Relaxed structures from a DFT study of interstitial Ni at the threading edge (a-type) dislocation in GaN (P63mc)

They can include metastable forms and reference structures, such as a clean host or a free molecule. Learned potentials proposed many of the starting structures, and made any amorphous part.

The defect in the dipole's cell (Ga340N340Ni, charge +2, net moment 2 μB), relaxed in r2SCAN:
681
Lattice="27.1075 0 -0.0001 1.6682 27.6389 -0.0003 0 0 10.3674" pbc="T T T"
Ga 19.432 0.18 0.002
Ga 22.788 0.183 0.01
Ga 16.038 0.35 0.001
Ga 26.209 0.351 0.013
Ga 2.51 0.534 0.011
Ga 12.644 0.545 0.002
Ga 5.906 0.692 0.008
Ga 9.264 0.7 0.005
Ga 17.812 2.949 0
Ga 21.125 2.892 0.003
Ga 24.446 2.936 0.005
Ga 0.715 3.083 0.007
Ga 14.452 3.108 0
Ga 4.133 3.277 0.007
Ga 11.046 3.312 0.001
Ga 7.593 3.457 0.007
Ga 19.519 5.636 -0.001
Ga 22.768 5.623 0.001
Ga 26.04 5.691 0.002
Ga 2.258 5.843 0.001
Ga 18.039 8.44 -0.001
Ga 21.165 8.375 0.001
Ga 24.303 8.396 0.004
Ga 27.418 8.508 0.007
Ga 14.953 8.583 -0.001
Ga 3.349 8.721 0.008
Ga 11.946 8.798 0
Ga 22.719 11.147 0.003
Ga 19.649 11.184 0
Ga 25.783 11.231 0.008
Ga 1.682 11.441 0.007
Ga 4.625 11.748 0.004
Ga 7.65 11.91 0.002
Ga 21.194 13.918 0
Ga 24.241 13.942 0.009
Ga 27.233 14.163 0.009
Ga 3.097 14.436 0.009
Ga 12.229 14.517 -0.001
Ga 6.123 14.614 0.006
Ga 9.191 14.64 0.003
Ga 22.718 16.62 0.002
Ga 25.686 16.86 0.011
Ga 1.552 17.148 0.017
Ga 4.582 17.33 0.012
Ga 7.658 17.408 0.006
Ga 10.739 17.378 0.002
Ga 27.019 19.851 0.032
Ga 2.966 20.038 0.019
Ga 6.079 20.147 0.01
Ga 12.335 20.113 -0.001
Ga 9.212 20.171 0.004
Ga 28.234 22.69 0.016
Ga 4.372 22.835 0.012
Ga 7.613 22.907 0.006
Ga 10.843 22.897 0.001
Ga 22.749 25.025 0.018
Ga 19.28 25.225 -0.001
Ga 26.288 25.264 0.019
Ga 2.575 25.44 0.015
Ga 5.929 25.583 0.009
Ga 9.243 25.635 0.005
Ga 12.549 25.579 0
Ga 24.075 19.424 0.145
Ga 25.091 22.566 0.15
N 18.037 8.449 1.949
N 14.945 8.598 1.947
N 3.356 8.736 1.948
N 11.932 8.815 1.938
N 6.181 9.141 1.904
N 9.125 9.2 1.895
N 19.655 11.2 1.941
N 22.719 11.162 1.944
N 25.775 11.248 1.947
N 16.624 11.351 1.941
N 1.671 11.46 1.948
N 13.633 11.559 1.939
N 4.605 11.769 1.935
N 10.701 11.835 1.928
N 7.646 11.925 1.928
N 21.202 13.942 1.932
N 24.231 13.97 1.94
N 18.199 14.096 1.933
N 27.214 14.189 1.948
N 15.22 14.318 1.937
N 3.075 14.455 1.946
N 12.242 14.536 1.936
N 6.111 14.626 1.941
N 9.194 14.65 1.938
N 22.724 16.667 1.919
N 19.747 16.809 1.918
N 25.669 16.905 1.944
N 16.793 17.077 1.933
N 13.793 17.269 1.937
N 7.654 17.415 1.946
N 10.742 17.388 1.942
N 21.298 19.447 1.862
N 18.427 19.821 1.924
N 15.409 20 1.935
N 12.331 20.12 1.944
N 9.211 20.173 1.949
N 20.457 22.473 1.9
N 17.262 22.658 1.936
N 14.055 22.804 1.949
N 19.437 0.149 1.972
N 22.787 0.145 1.979
N 16.039 0.321 1.966
N 26.198 0.306 1.975
N 2.504 0.498 1.973
N 12.644 0.518 1.966
N 5.903 0.672 1.976
N 9.261 0.683 1.973
N 17.814 2.926 1.965
N 21.126 2.869 1.966
N 24.444 2.908 1.97
N 0.713 3.049 1.971
N 14.451 3.083 1.965
N 4.131 3.246 1.975
N 11.044 3.284 1.971
N 7.591 3.453 1.987
N 19.517 5.628 1.959
N 22.77 5.612 1.961
N 16.253 5.721 1.961
N 26.044 5.678 1.965
N 2.265 5.832 1.971
N 12.936 5.891 1.966
N 5.683 6.101 1.984
N 9.521 6.17 1.979
N 21.166 8.38 1.95
N 24.305 8.402 1.953
N 27.422 8.518 1.953
N 1.535 17.166 1.955
N 4.57 17.342 1.951
N 24.097 19.662 2.017
N 27.032 19.865 1.961
N 2.969 20.048 1.959
N 6.079 20.149 1.954
N 24.961 22.422 2.04
N 28.233 22.67 1.967
N 4.374 22.822 1.965
N 7.611 22.897 1.96
N 10.838 22.89 1.955
N 22.758 24.977 1.991
N 19.275 25.204 1.966
N 26.26 25.198 1.98
N 2.567 25.404 1.975
N 15.883 25.406 1.959
N 5.925 25.561 1.97
N 9.24 25.618 1.966
N 12.547 25.562 1.962
Ga 19.46 2.011 2.595
Ga 22.786 2.008 2.598
Ga 26.16 2.148 2.601
Ga 16.097 2.16 2.594
Ga 2.458 2.333 2.604
Ga 12.708 2.355 2.597
Ga 5.89 2.522 2.606
Ga 9.292 2.537 2.603
Ga 21.138 4.716 2.595
Ga 17.865 4.772 2.593
Ga 24.417 4.753 2.597
Ga 0.632 4.882 2.6
Ga 14.556 4.917 2.594
Ga 4.021 5.073 2.608
Ga 11.17 5.116 2.601
Ga 7.576 5.305 2.643
Ga 19.581 7.469 2.594
Ga 22.741 7.452 2.596
Ga 25.899 7.514 2.599
Ga 16.442 7.559 2.593
Ga 1.917 7.651 2.601
Ga 13.349 7.709 2.594
Ga 4.947 7.856 2.602
Ga 10.352 7.911 2.593
Ga 21.176 10.213 2.594
Ga 24.27 10.234 2.598
Ga 18.096 10.286 2.593
Ga 15.061 10.44 2.592
Ga 27.339 10.354 2.601
Ga 3.241 10.575 2.6
Ga 12.071 10.654 2.592
Ga 6.162 10.939 2.601
Ga 9.156 10.985 2.597
Ga 19.659 13.024 2.589
Ga 22.722 12.981 2.595
Ga 25.78 13.072 2.6
Ga 16.645 13.189 2.588
Ga 1.671 13.298 2.6
Ga 13.663 13.404 2.588
Ga 4.637 13.585 2.601
Ga 10.691 13.647 2.595
Ga 7.66 13.726 2.599
Ga 21.196 15.746 2.586
Ga 24.257 15.774 2.6
Ga 18.194 15.921 2.582
Ga 27.235 16.019 2.602
Ga 15.231 16.162 2.585
Ga 3.104 16.281 2.604
Ga 6.132 16.444 2.601
Ga 12.236 16.363 2.591
Ga 9.194 16.47 2.596
Ga 22.739 18.44 2.59
Ga 19.759 18.609 2.572
Ga 25.652 18.723 2.614
Ga 16.851 18.918 2.58
Ga 1.506 18.994 2.613
Ga 13.834 19.102 2.587
Ga 4.554 19.169 2.604
Ga 7.653 19.242 2.597
Ga 10.758 19.217 2.592
Ga 21.57 21.148 2.571
Ga 18.746 21.636 2.577
Ga 26.705 21.66 2.611
Ga 15.607 21.825 2.58
Ga 2.801 21.87 2.603
Ga 6.016 21.978 2.598
Ga 9.224 22.004 2.593
Ga 12.422 21.95 2.587
Ga 20.921 24.259 2.591
Ga 24.581 24.259 2.613
Ga 17.509 24.477 2.582
Ga 28.034 24.49 2.607
Ga 14.173 24.635 2.587
Ga 4.288 24.652 2.601
Ga 7.597 24.732 2.597
Ga 10.879 24.725 2.592
Ga 22.774 26.883 2.598
Ga 19.36 27.044 2.593
Ga 26.199 27.045 2.601
Ga 2.51 27.237 2.603
Ga 15.962 27.239 2.592
Ga 5.905 27.4 2.601
Ga 12.588 27.403 2.594
Ga 9.252 27.462 2.598
Ga 7.67 8.419 2.722
Ni 23.813 21.322 3.166
N 22.052 21.208 4.419
N 19.582 7.469 4.542
N 22.742 7.455 4.544
N 25.899 7.517 4.544
N 1.913 7.648 4.541
N 16.446 7.555 4.539
N 13.359 7.699 4.533
N 4.937 7.842 4.533
N 10.373 7.891 4.523
N 7.679 8.14 4.521
N 21.176 10.205 4.536
N 24.277 10.226 4.539
N 18.09 10.273 4.534
N 27.353 10.338 4.541
N 15.054 10.421 4.534
N 3.26 10.554 4.539
N 12.061 10.632 4.531
N 6.184 10.892 4.519
N 9.143 10.942 4.512
N 19.65 13.008 4.526
N 22.727 12.969 4.532
N 25.801 13.052 4.537
N 16.634 13.17 4.529
N 1.696 13.273 4.54
N 13.648 13.379 4.531
N 4.659 13.557 4.533
N 10.677 13.62 4.526
N 7.663 13.701 4.526
N 21.193 15.725 4.514
N 24.279 15.748 4.53
N 18.198 15.914 4.52
N 27.26 15.992 4.541
N 15.226 16.14 4.528
N 3.12 16.261 4.542
N 12.228 16.342 4.531
N 6.14 16.427 4.537
N 9.191 16.453 4.533
N 22.761 18.384 4.493
N 19.825 18.628 4.499
N 25.681 18.683 4.538
N 16.881 18.901 4.524
N 13.844 19.088 4.533
N 4.554 19.159 4.548
N 7.653 19.234 4.543
N 10.76 19.207 4.538
N 18.896 21.627 4.539
N 15.654 21.822 4.542
N 9.226 22.007 4.549
N 12.437 21.951 4.545
N 17.533 24.484 4.549
N 19.46 2.03 4.56
N 22.791 2.03 4.563
N 16.098 2.185 4.557
N 26.164 2.181 4.562
N 2.462 2.37 4.566
N 12.707 2.386 4.561
N 5.894 2.551 4.575
N 9.291 2.562 4.573
N 21.14 4.73 4.553
N 17.866 4.787 4.552
N 24.419 4.772 4.555
N 0.632 4.91 4.558
N 14.559 4.938 4.553
N 4.025 5.108 4.569
N 11.17 5.146 4.565
N 7.589 5.324 4.601
N 1.503 18.982 4.554
N 26.681 21.661 4.564
N 2.788 21.873 4.562
N 6.012 21.983 4.554
N 20.965 24.264 4.561
N 24.575 24.276 4.572
N 28.025 24.511 4.575
N 14.183 24.648 4.551
N 4.284 24.672 4.564
N 7.597 24.748 4.558
N 10.883 24.739 4.554
N 22.783 26.901 4.573
N 19.368 27.061 4.56
N 26.201 27.078 4.567
N 2.511 27.271 4.566
N 15.967 27.263 4.556
N 5.907 27.429 4.566
N 12.589 27.426 4.56
N 9.253 27.484 4.563
Ga 19.433 0.181 5.188
Ga 22.791 0.185 5.193
Ga 16.039 0.348 5.186
Ga 26.209 0.351 5.197
Ga 2.511 0.534 5.195
Ga 12.645 0.544 5.186
Ga 5.906 0.692 5.192
Ga 9.264 0.7 5.189
Ga 17.812 2.949 5.184
Ga 21.126 2.892 5.187
Ga 24.447 2.937 5.189
Ga 0.715 3.083 5.191
Ga 14.453 3.107 5.184
Ga 4.133 3.277 5.191
Ga 11.047 3.311 5.185
Ga 7.594 3.457 5.191
Ga 19.519 5.636 5.183
Ga 22.768 5.623 5.185
Ga 16.259 5.728 5.18
Ga 26.04 5.691 5.186
Ga 2.258 5.842 5.185
Ga 12.946 5.895 5.177
Ga 5.686 6.11 5.183
Ga 9.515 6.181 5.176
Ga 18.039 8.44 5.183
Ga 21.165 8.375 5.185
Ga 24.303 8.396 5.188
Ga 27.419 8.507 5.19
Ga 14.954 8.584 5.183
Ga 3.35 8.72 5.192
Ga 11.946 8.798 5.184
Ga 6.216 9.098 5.18
Ga 9.105 9.158 5.173
Ga 22.72 11.147 5.187
Ga 19.65 11.185 5.183
Ga 25.784 11.229 5.191
Ga 16.619 11.334 5.181
Ga 1.683 11.438 5.191
Ga 13.63 11.54 5.181
Ga 4.626 11.747 5.188
Ga 10.69 11.815 5.183
Ga 7.651 11.91 5.186
Ga 21.195 13.918 5.184
Ga 24.243 13.94 5.192
Ga 18.19 14.083 5.178
Ga 27.237 14.158 5.194
Ga 15.208 14.297 5.178
Ga 3.098 14.434 5.193
Ga 12.23 14.518 5.183
Ga 6.124 14.614 5.19
Ga 9.192 14.64 5.186
Ga 22.724 16.615 5.19
Ga 19.755 16.808 5.172
Ga 25.698 16.847 5.212
Ga 1.556 17.145 5.201
Ga 16.788 17.055 5.175
Ga 4.585 17.33 5.196
Ga 13.787 17.251 5.181
Ga 7.659 17.408 5.19
Ga 10.74 17.378 5.186
Ga 21.385 19.503 5.152
Ga 18.466 19.797 5.169
Ga 27.034 19.846 5.229
Ga 2.973 20.039 5.205
Ga 15.429 19.983 5.178
Ga 6.083 20.147 5.195
Ga 12.339 20.112 5.184
Ga 9.215 20.171 5.188
Ga 20.675 22.424 5.156
Ga 17.332 22.649 5.173
Ga 28.245 22.689 5.224
Ga 4.377 22.836 5.198
Ga 14.078 22.807 5.18
Ga 7.616 22.907 5.19
Ga 10.846 22.897 5.185
Ga 22.764 25.033 5.206
Ga 19.284 25.22 5.185
Ga 26.287 25.262 5.223
Ga 2.576 25.44 5.2
Ga 15.891 25.424 5.182
Ga 5.93 25.584 5.193
Ga 9.244 25.635 5.189
Ga 12.551 25.578 5.184
Ga 24.121 19.403 5.298
Ga 25.102 22.555 5.294
N 16.045 0.313 7.15
N 17.814 2.925 7.149
N 21.125 2.871 7.15
N 14.453 3.08 7.149
N 19.517 5.628 7.143
N 22.769 5.613 7.145
N 16.253 5.72 7.144
N 26.045 5.679 7.149
N 12.937 5.89 7.149
N 18.037 8.448 7.132
N 21.166 8.38 7.134
N 24.305 8.402 7.136
N 27.423 8.519 7.137
N 14.945 8.598 7.131
N 3.356 8.736 7.131
N 11.932 8.814 7.121
N 6.181 9.141 7.088
N 9.125 9.2 7.079
N 19.654 11.198 7.124
N 22.719 11.161 7.127
N 25.776 11.247 7.131
N 16.624 11.352 7.124
N 1.672 11.46 7.132
N 13.633 11.56 7.123
N 4.605 11.77 7.119
N 10.701 11.835 7.111
N 7.646 11.925 7.112
N 21.199 13.936 7.115
N 24.232 13.965 7.123
N 18.201 14.101 7.117
N 27.215 14.191 7.133
N 15.22 14.32 7.121
N 3.075 14.457 7.13
N 12.242 14.536 7.12
N 6.112 14.626 7.125
N 9.194 14.651 7.122
N 22.717 16.644 7.105
N 19.755 16.819 7.102
N 25.67 16.91 7.143
N 16.795 17.079 7.117
N 1.535 17.17 7.138
N 4.571 17.342 7.134
N 13.795 17.269 7.121
N 7.655 17.415 7.13
N 10.743 17.389 7.126
N 21.33 19.493 7.069
N 24.063 19.629 7.13
N 18.441 19.817 7.104
N 2.965 20.046 7.144
N 15.419 19.998 7.119
N 6.078 20.149 7.138
N 12.335 20.119 7.127
N 9.212 20.172 7.133
N 20.639 22.408 7.117
N 25.006 22.493 7.126
N 17.317 22.642 7.126
N 14.073 22.799 7.134
N 7.613 22.896 7.144
N 10.843 22.888 7.139
N 19.294 25.181 7.149
N 15.893 25.397 7.143
N 12.551 25.559 7.146
N 19.44 0.147 7.157
N 22.789 0.153 7.161
N 26.204 0.316 7.159
N 2.505 0.499 7.157
N 12.648 0.514 7.15
N 5.903 0.671 7.16
N 9.263 0.682 7.157
N 24.445 2.91 7.154
N 0.715 3.053 7.154
N 4.131 3.246 7.159
N 11.046 3.283 7.155
N 7.591 3.453 7.171
N 2.266 5.833 7.155
N 5.683 6.102 7.168
N 9.522 6.169 7.162
N 27.019 19.876 7.156
N 28.223 22.663 7.17
N 4.372 22.82 7.151
N 22.773 24.985 7.179
N 26.269 25.226 7.179
N 2.568 25.405 7.159
N 5.925 25.56 7.154
N 9.242 25.617 7.15
Ga 19.788 18.629 7.749
Ga 18.839 21.619 7.747
Ga 19.46 2.009 7.778
Ga 22.786 2.011 7.782
Ga 16.1 2.155 7.778
Ga 26.163 2.153 7.785
Ga 2.459 2.333 7.788
Ga 12.709 2.353 7.781
Ga 5.89 2.522 7.79
Ga 9.293 2.536 7.787
Ga 21.138 4.717 7.779
Ga 17.865 4.771 7.777
Ga 24.417 4.754 7.781
Ga 0.633 4.884 7.784
Ga 14.556 4.915 7.777
Ga 4.022 5.073 7.792
Ga 11.171 5.115 7.785
Ga 7.577 5.305 7.827
Ga 19.58 7.469 7.778
Ga 22.741 7.453 7.78
Ga 25.9 7.515 7.783
Ga 16.441 7.559 7.777
Ga 1.917 7.652 7.785
Ga 13.349 7.708 7.777
Ga 4.947 7.857 7.785
Ga 10.353 7.91 7.776
Ga 21.176 10.213 7.778
Ga 24.27 10.234 7.782
Ga 18.095 10.285 7.776
Ga 15.061 10.441 7.776
Ga 27.34 10.354 7.785
Ga 3.241 10.575 7.784
Ga 12.072 10.654 7.775
Ga 6.163 10.94 7.785
Ga 9.156 10.985 7.78
Ga 19.657 13.022 7.773
Ga 22.722 12.981 7.778
Ga 25.782 13.072 7.784
Ga 16.646 13.191 7.771
Ga 1.671 13.299 7.783
Ga 13.664 13.404 7.772
Ga 4.637 13.586 7.785
Ga 10.692 13.647 7.778
Ga 7.66 13.727 7.782
Ga 21.191 15.74 7.771
Ga 24.259 15.771 7.782
Ga 18.2 15.929 7.764
Ga 27.234 16.025 7.786
Ga 15.234 16.163 7.768
Ga 3.102 16.284 7.787
Ga 6.132 16.445 7.784
Ga 12.238 16.364 7.775
Ga 9.194 16.47 7.78
Ga 22.762 18.426 7.752
Ga 25.601 18.764 7.789
Ga 16.865 18.92 7.764
Ga 1.49 19.001 7.794
Ga 13.84 19.104 7.77
Ga 4.55 19.17 7.787
Ga 7.653 19.242 7.781
Ga 10.761 19.218 7.776
Ga 26.612 21.681 7.773
Ga 15.636 21.822 7.761
Ga 2.789 21.869 7.785
Ga 12.431 21.95 7.77
Ga 6.015 21.978 7.781
Ga 9.226 22.004 7.776
Ga 20.957 24.242 7.771
Ga 24.588 24.212 7.785
Ga 17.524 24.466 7.768
Ga 28.027 24.49 7.784
Ga 14.179 24.632 7.771
Ga 4.286 24.651 7.784
Ga 7.597 24.731 7.78
Ga 10.882 24.724 7.776
Ga 22.783 26.882 7.782
Ga 19.368 27.03 7.774
Ga 26.202 27.057 7.785
Ga 2.51 27.238 7.786
Ga 15.966 27.233 7.775
Ga 5.905 27.4 7.784
Ga 12.59 27.401 7.778
Ga 9.253 27.461 7.782
Ga 7.67 8.419 7.906
Ga 21.879 21.13 7.859
N 19.46 2.029 9.744
N 22.79 2.03 9.747
N 16.098 2.186 9.74
N 26.164 2.181 9.746
N 12.706 2.386 9.744
N 21.14 4.73 9.737
N 17.866 4.787 9.735
N 24.419 4.772 9.739
N 0.632 4.91 9.742
N 14.559 4.938 9.737
N 11.17 5.147 9.748
N 19.582 7.469 9.725
N 22.742 7.455 9.728
N 25.899 7.517 9.728
N 1.913 7.648 9.725
N 16.446 7.555 9.722
N 13.359 7.699 9.717
N 4.937 7.843 9.716
N 10.373 7.891 9.707
N 7.679 8.14 9.704
N 21.176 10.205 9.72
N 24.277 10.227 9.723
N 18.09 10.272 9.718
N 27.352 10.339 9.725
N 15.053 10.421 9.717
N 3.259 10.555 9.723
N 12.06 10.632 9.714
N 6.183 10.893 9.703
N 9.143 10.942 9.696
N 19.649 13.007 9.711
N 22.726 12.97 9.716
N 25.799 13.055 9.721
N 16.632 13.168 9.712
N 1.693 13.277 9.724
N 13.647 13.378 9.714
N 4.657 13.558 9.716
N 10.677 13.62 9.709
N 7.662 13.702 9.709
N 21.188 15.725 9.7
N 24.272 15.75 9.713
N 18.191 15.909 9.702
N 27.253 16.001 9.726
N 15.222 16.139 9.712
N 3.115 16.263 9.726
N 12.226 16.342 9.714
N 6.138 16.427 9.721
N 9.19 16.453 9.717
N 22.754 18.394 9.681
N 19.797 18.614 9.675
N 25.633 18.719 9.735
N 16.87 18.9 9.708
N 1.489 18.986 9.737
N 13.839 19.088 9.716
N 4.548 19.159 9.732
N 7.65 19.234 9.726
N 10.757 19.207 9.722
N 22.014 21.214 9.735
N 18.861 21.624 9.707
N 15.642 21.822 9.721
N 2.778 21.871 9.746
N 6.007 21.983 9.738
N 9.224 22.007 9.732
N 12.432 21.951 9.727
N 20.953 24.268 9.742
N 17.529 24.487 9.734
N 14.181 24.649 9.734
N 4.282 24.671 9.748
N 7.595 24.748 9.742
N 10.882 24.739 9.738
N 19.366 27.064 9.741
N 15.965 27.264 9.739
N 5.906 27.428 9.749
N 12.588 27.427 9.743
N 9.252 27.484 9.747
N 2.462 2.37 9.75
N 5.893 2.551 9.758
N 9.29 2.562 9.756
N 4.025 5.108 9.753
N 7.588 5.324 9.785
N 26.625 21.673 9.76
N 24.571 24.248 9.779
N 28.024 24.513 9.755
N 22.783 26.896 9.758
N 26.198 27.081 9.753
N 2.51 27.271 9.75
Ga 21.346 19.497 10.314
Ga 18.453 19.799 10.348
Ga 20.613 22.425 10.313
Ga 17.314 22.65 10.345
Ga 16.259 5.728 10.363
Ga 12.946 5.895 10.36
Ga 5.686 6.111 10.366
Ga 9.515 6.181 10.359
Ga 6.215 9.099 10.363
Ga 9.104 9.158 10.357
Ga 16.618 11.333 10.365
Ga 13.629 11.54 10.365
Ga 10.689 11.814 10.366
Ga 18.187 14.08 10.361
Ga 15.207 14.296 10.362
Ga 19.745 16.803 10.354
Ga 16.784 17.054 10.357
Ga 13.785 17.251 10.364
Ga 15.422 19.985 10.36
Ga 14.072 22.808 10.361
Ga 15.888 25.427 10.365
